Simulation summary

MgMnN2 (I-42d), (110) surface; r2SCAN; work function φ: 4.29 eV
BaNi2Ge (Pmmn), (001) surface, no spin; r2SCAN; work function φ: 1.59 eV
Ti2Pb (P63/mmc), (10-12) surface; r2SCAN; work function φ: 4.35 eV
antifluorite dirhodium phosphide, (110) surface; r2SCAN; work function φ: 4.80 eV
ThFe2Ge2 (I4/mmm), (103) surface; r2SCAN; work function φ: 3.90 eV
HfW4C5 (P6_3/mmc), (10-10) surface; r2SCAN; work function φ: 4.54 eV
YPd15Sn4 (P4/mmm), (113) surface; r2SCAN; work function φ: 4.47 eV
Mn2Fe3 (Cmme), (041) surface; r2SCAN; work function φ: 3.89 eV
Fe5Ga2Al (I4/mmm), (114) surface; r2SCAN; work function φ: 4.63 eV
Ti3W6Co (P4/mmm), (110) surface; r2SCAN; work function φ: 4.73 eV
tricobalt tetraselenide (C2/m), (30-1) surface; r2SCAN; work function φ: 5.21 eV
Mn2Ni3Ga (P-3m1), (0001) surface; r2SCAN; work function φ: 4.82 eV
YPtIn (Pnma), (210) surface; r2SCAN; work function φ: 3.72 eV
W5Si3 (I4/mcm), (100) surface; r2SCAN; work function φ: 4.30 eV
Nd(CO3)2 (C2/c), (101) surface; r2SCAN; work function φ: 5.42 eV
Fe2Ru2CuGa7 (C2), (101) surface; r2SCAN; work function φ: 4.60 eV
CrMn2Co3B3 (Pmma), (100) surface; r2SCAN; work function φ: 4.35 eV
Rh3CuAl4 (P4/mmm), (103) surface; r2SCAN; work function φ: 4.71 eV
zinc-blende cobalt mononitride, (110) surface; r2SCAN; work function φ: 5.07 eV
TaMn (Pm-3m), (110) surface, no spin; r2SCAN; work function φ: 4.73 eV
TiNbFe4Sn2 (P4/mmm), (103) surface; r2SCAN; work function φ: 3.94 eV
Ni2Pd3 (I4/mmm), (103) surface; r2SCAN; work function φ: 4.62 eV
FeGa (Pnma), (210) surface; r2SCAN; work function φ: 4.42 eV
VMo (Pm-3m), (210) surface; r2SCAN; work function φ: 4.13 eV